First-principles data

Task: estimate the harmonic transition-state theory on RPBE//rev-vdW-DF2 result for the step with initial state cyclo[C(O)CCHCHCHCCH2CH2]* and final state CCHCHCHCCH2CH2CO* on Rh (211).
Answer: log10 of the forward rate constant in s⁻¹ (200 °C) 1.6, log10 of the forward rate constant in s⁻¹ (300 °C) 3.6, log10 of the forward rate constant in s⁻¹ (400 °C) 5.0 and log10 of the backward rate constant in s⁻¹ (300 °C) -3.7

Q: What does harmonic transition-state theory on optB88-vdW//rev-vdW-DF2 give for the reaction AlH2* → AlH* + H* on Al/Ni-terminated NiAl(110) (remark: the same calculation in rev-vdW-DF2 missed its lab check on barriers)?
A: The log10 of the forward rate constant in s⁻¹ (200 °C) is 12.2, the log10 of the forward rate constant in s⁻¹ (300 °C) is 12.3, the log10 of the forward rate constant in s⁻¹ (400 °C) is 12.5 and the log10 of the backward rate constant in s⁻¹ (300 °C, per site at unit coverages) is 11.6.

Q: What does harmonic transition-state theory on r²SCAN+rVV10//rev-vdW-DF2 give for the reaction CHC* → CH* + C* on Al/Sc-terminated Al3Sc(111) precovered with 13.8 Al per nm² (periodic surface cell of 1.16 square nanometres) (remark: the same calculation in rev-vdW-DF2 missed its lab check on clean surfaces' barriers; the barrier may be too high, as the path starts above the reactants' lowest state)?
A: The log10 of the forward rate constant in s⁻¹ (200 °C) is 3.4, the log10 of the forward rate constant in s⁻¹ (300 °C) is 5.2, the log10 of the forward rate constant in s⁻¹ (400 °C) is 6.4 and the log10 of the backward rate constant in s⁻¹ (300 °C, per site at unit coverages) is -5.0.

Q: What does harmonic transition-state theory on rev-vdW-DF2 give for the reaction CN* → C* + N* on Si-terminated hexagonal MoSi2(10-11) (remark: this method missed its lab check on barriers; the surface itself rearranges; a much lower path may exist)?
A: The log10 of the forward rate constant in s⁻¹ (200 °C) is -8.2, the log10 of the forward rate constant in s⁻¹ (300 °C) is -4.6 and the log10 of the forward rate constant in s⁻¹ (400 °C) is -2.0.

Q: What does harmonic transition-state theory on r²SCAN+rVV10//rev-vdW-DF2 give for the decomposition of surface-bound CH3CH2O to surface-bound CH3CHO and hydrogen adatom on Co(0001) (remark: the same calculation in rev-vdW-DF2 missed its lab check on barriers)?
A: The log10 of the forward rate constant in s⁻¹ (200 °C) is 5.4, the log10 of the forward rate constant in s⁻¹ (300 °C) is 6.8, the log10 of the forward rate constant in s⁻¹ (400 °C) is 7.7 and the log10 of the backward rate constant in s⁻¹ (300 °C, per site at unit coverages) is 8.8.

Task: estimate the harmonic transition-state theory on rev-vdW-DF2 result for the reaction TiCpCl* → TiCl* + (Cp)* on Si-terminated TiSi(210) (axes b < c < a) (remark: this method missed its lab check on barriers; DFT didn't follow the whole path).
Answer: log10 of the forward rate constant in s⁻¹ (200 °C) -4.7, log10 of the forward rate constant in s⁻¹ (300 °C) -1.5, log10 of the forward rate constant in s⁻¹ (400 °C) 0.7 and log10 of the backward rate constant in s⁻¹ (300 °C, per site at unit coverages) 10.7

Q: What does harmonic transition-state theory on r²SCAN+rVV10//rev-vdW-DF2 give for the reaction SiHF2* → SiF2* + H* on Si-terminated C54-TiSi2(111) (remark: the same calculation in rev-vdW-DF2 missed its lab check on barriers)?
A: The log10 of the forward rate constant in s⁻¹ (200 °C) is 10.1, the log10 of the forward rate constant in s⁻¹ (300 °C) is 10.4, the log10 of the forward rate constant in s⁻¹ (400 °C) is 10.7 and the log10 of the backward rate constant in s⁻¹ (300 °C, per site at unit coverages) is 9.2.

Task: estimate the harmonic transition-state theory on RPBE//rev-vdW-DF2 result for the elementary step BCl(ads) + H(ads) → HCl(ads) + B(ads) on Mo(110) (remark: probably too high; only an estimate, as no saddle converged).
Answer: log10 of the forward rate constant in s⁻¹ (200 °C, per site at unit coverages) -5.9, log10 of the forward rate constant in s⁻¹ (300 °C, per site at unit coverages) -2.3, log10 of the forward rate constant in s⁻¹ (400 °C, per site at unit coverages) 0.3 and log10 of the backward rate constant in s⁻¹ (300 °C, per site at unit coverages) 13.1

Q: What does harmonic transition-state theory on RPBE//rev-vdW-DF2 give for the reaction Si(CH3)(OCH(CH2N(CH3)2)(CH3))* → dmap* + SiCH3* on Cu(111) (dmap: 1-dimethylamino-2-propoxide)?
A: The log10 of the forward rate constant in s⁻¹ (200 °C) is -1.9, the log10 of the forward rate constant in s⁻¹ (300 °C) is 0.7, the log10 of the forward rate constant in s⁻¹ (400 °C) is 2.5 and the log10 of the backward rate constant in s⁻¹ (300 °C, per site at unit coverages) is 7.1.

Task: estimate the harmonic transition-state theory on RPBE//rev-vdW-DF2 result for the dissociation step *CHCCH → *CHC + *CH on the (100) facet of TiN terminated by both N and Ti.
Answer: log10 of the forward rate constant in s⁻¹ (200 °C) -9.2, log10 of the forward rate constant in s⁻¹ (300 °C) -5.3, log10 of the forward rate constant in s⁻¹ (400 °C) -2.5 and log10 of the backward rate constant in s⁻¹ (300 °C, per site at unit coverages) 4.5

Task: estimate the harmonic transition-state theory on r²SCAN+rVV10//rev-vdW-DF2 result for the reaction Ir(cyclo[CCH2CH2CHCHCH2CH2CH])(EtCp)* → Ir(EtCp)* + cyclo[CCH2CH2CHCHCH2CH2CH]* on Ir(211) (remark: the same calculation in rev-vdW-DF2 missed its lab check on barriers; the barrier may be far too high, as the path may not begin at the reactant's lowest pose; only an estimate, as no saddle converged).
Answer: log10 of the forward rate constant in s⁻¹ (200 °C) -12.3, log10 of the forward rate constant in s⁻¹ (300 °C) -7.4, log10 of the forward rate constant in s⁻¹ (400 °C) -4.0 and log10 of the backward rate constant in s⁻¹ (300 °C, per site at unit coverages) -12.2

Q: What does harmonic transition-state theory on optB88-vdW//rev-vdW-DF2 give for the reaction CH3N* → CH2N* + H* on Al-terminated γ-TiAl(110) (remark: the same calculation in rev-vdW-DF2 missed its lab check on barriers)?
A: The log10 of the forward rate constant in s⁻¹ (200 °C) is 2.7, the log10 of the forward rate constant in s⁻¹ (300 °C) is 4.3, the log10 of the forward rate constant in s⁻¹ (400 °C) is 5.5 and the log10 of the backward rate constant in s⁻¹ (300 °C, per site at unit coverages) is 2.6.

Task: estimate the harmonic transition-state theory on optB88-vdW//rev-vdW-DF2 result for the surface reaction CH3NC(CH3)NCH2_ads → CH3NC(CH3)NCH_ads + H_ads on RhAl(110), Al/Rh termination (remark: the same calculation in rev-vdW-DF2 missed its lab check on barriers).
Answer: log10 of the forward rate constant in s⁻¹ (200 °C) 5.9, log10 of the forward rate constant in s⁻¹ (300 °C) 7.2, log10 of the forward rate constant in s⁻¹ (400 °C) 8.1, log10 of the backward rate constant in s⁻¹ (300 °C, per site at unit coverages) 7.6 and log10 of the reaction probability per collision from the gas (300 °C) 0.0

Task: estimate the harmonic transition-state theory on RPBE//rev-vdW-DF2 result for Al(C2H5)(a) → Al(a) + C2H5(a) on the (110) face of IrAl exposing both Al and Ir (remark: a much lower path may exist).
Answer: log10 of the forward rate constant in s⁻¹ (200 °C) -8.0, log10 of the forward rate constant in s⁻¹ (300 °C) -4.5, log10 of the forward rate constant in s⁻¹ (400 °C) -2.0 and log10 of the backward rate constant in s⁻¹ (300 °C, per site at unit coverages) 5.6

Q: What does harmonic transition-state theory on r²SCAN+rVV10//rev-vdW-DF2 give for the reaction tmm* + O* → CH2C(CH)CH2* + OH* on Ru(10-15) (tmm: trimethylenemethane) (remark: the same calculation in rev-vdW-DF2 missed its lab check on barriers)?
A: The log10 of the forward rate constant in s⁻¹ (200 °C, per site at unit coverages) is -3.0, the log10 of the forward rate constant in s⁻¹ (300 °C, per site at unit coverages) is -0.1, the log10 of the forward rate constant in s⁻¹ (400 °C, per site at unit coverages) is 1.9 and the log10 of the backward rate constant in s⁻¹ (300 °C, per site at unit coverages) is -1.2.

Q: What does harmonic transition-state theory on r²SCAN+rVV10//rev-vdW-DF2 give for the reaction Ni(Cp)* → Ni* + (Cp)* on Si-terminated NiSi2(111) (remark: the same calculation in rev-vdW-DF2 missed its lab check on barriers)?
A: The log10 of the forward rate constant in s⁻¹ (200 °C) is 6.7, the log10 of the forward rate constant in s⁻¹ (300 °C) is 7.8, the log10 of the forward rate constant in s⁻¹ (400 °C) is 8.6 and the log10 of the backward rate constant in s⁻¹ (300 °C, per site at unit coverages) is 9.9.

Task: estimate the harmonic transition-state theory on optB88-vdW//rev-vdW-DF2 result for the dissociation of adsorbed Al(CH3O)(CH3)2 into adsorbed Al(CH3)2 and CH3O on the Al-terminated Al3Ta(110) surface (remark: the same calculation in rev-vdW-DF2 missed its lab check on barriers).
Answer: log10 of the forward rate constant in s⁻¹ (200 °C) 4.2, log10 of the forward rate constant in s⁻¹ (300 °C) 5.7, log10 of the forward rate constant in s⁻¹ (400 °C) 6.7, log10 of the backward rate constant in s⁻¹ (300 °C, per site at unit coverages) 9.9 and log10 of the reaction probability per collision from the gas (300 °C) 0.0

Q: What does harmonic transition-state theory on optB88-vdW//rev-vdW-DF2 give for the reaction Al(dmap)(CH3)* → Al(dmap)* + CH3* on Al-terminated θ-CuAl2(001) (dmap: 1-dimethylamino-2-propoxide) (remark: the same calculation in rev-vdW-DF2 missed its lab check on barriers)?
A: The log10 of the forward rate constant in s⁻¹ (200 °C) is 6.1, the log10 of the forward rate constant in s⁻¹ (300 °C) is 7.1, the log10 of the forward rate constant in s⁻¹ (400 °C) is 7.9 and the log10 of the backward rate constant in s⁻¹ (300 °C, per site at unit coverages) is 9.2.

Task: estimate the harmonic transition-state theory on rev-vdW-DF2 result for HCN(ads) → CN(ads) + H(ads) on NiSi(010) (Ni/Si termination, b < a < c) (remark: this method missed its lab check on barriers; the surface itself rearranges).
Answer: log10 of the forward rate constant in s⁻¹ (200 °C) 2.0, log10 of the forward rate constant in s⁻¹ (300 °C) 4.0, log10 of the forward rate constant in s⁻¹ (400 °C) 5.4, log10 of the backward rate constant in s⁻¹ (300 °C, per site at unit coverages) 4.6 and log10 of the reaction probability per collision from the gas (300 °C) 0.0

Q: What does harmonic transition-state theory on rev-vdW-DF2 give for the RhSi(011) surface reaction cyclo[CH(SiCl3)CHCHCHCH]* → cyclo[CH(SiCl2)CHCHCHCH]* + Cl* (MnP-type phase, silicon termination, unit cell with b < a < c) (remark: this method missed its lab check on barriers)?
A: The log10 of the forward rate constant in s⁻¹ (200 °C) is -0.1, the log10 of the forward rate constant in s⁻¹ (300 °C) is 2.3, the log10 of the forward rate constant in s⁻¹ (400 °C) is 4.0, the log10 of the backward rate constant in s⁻¹ (300 °C, per site at unit coverages) is -11.9 and the log10 of the reaction probability per collision from the gas (300 °C) is -2.3.

Task: estimate the harmonic transition-state theory on RPBE//rev-vdW-DF2 result for the surface reaction NH3(ads) + Cl(ads) → NH2(ads) + HCl(ads) on Mo/N-terminated β-Mo2N(001) (remark: the program warned about an electronic state).
Answer: log10 of the forward rate constant in s⁻¹ (200 °C, per site at unit coverages) -5.6, log10 of the forward rate constant in s⁻¹ (300 °C, per site at unit coverages) -2.6 and log10 of the forward rate constant in s⁻¹ (400 °C, per site at unit coverages) -0.4

Task: estimate the harmonic transition-state theory on RPBE//rev-vdW-DF2 result for the reaction SiH2N(CH3)2* → SiHN(CH3)2* + H* on Si-terminated IrSi(011) (axes b < a < c).
Answer: log10 of the forward rate constant in s⁻¹ (200 °C) 8.2, log10 of the forward rate constant in s⁻¹ (300 °C) 9.1, log10 of the forward rate constant in s⁻¹ (400 °C) 9.7 and log10 of the backward rate constant in s⁻¹ (300 °C, per site at unit coverages) 7.2

Q: What does harmonic transition-state theory on r²SCAN+rVV10//rev-vdW-DF2 give for the reaction CHNH* → CNH* + H* on Ru/Si-terminated CsCl-type RuSi(110) (remark: the same calculation in rev-vdW-DF2 missed its lab check on barriers)?
A: The log10 of the forward rate constant in s⁻¹ (200 °C) is 6.2, the log10 of the forward rate constant in s⁻¹ (300 °C) is 7.4, the log10 of the forward rate constant in s⁻¹ (400 °C) is 8.2 and the log10 of the backward rate constant in s⁻¹ (300 °C, per site at unit coverages) is 5.1.

Q: What does harmonic transition-state theory on optB88-vdW//rev-vdW-DF2 give for SiI_ads + H_ads -> HI_ads + Si_ads on NbSi2(10-12) (Si-terminated) (remark: the same calculation in rev-vdW-DF2 missed its lab check on barriers; a pose with a barely broken bond is lower; the saddle is mainly another motion than the bond's breaking)?
A: The log10 of the forward rate constant in s⁻¹ (200 °C, per site at unit coverages) is -6.6, the log10 of the forward rate constant in s⁻¹ (300 °C, per site at unit coverages) is -3.0 and the log10 of the forward rate constant in s⁻¹ (400 °C, per site at unit coverages) is -0.4.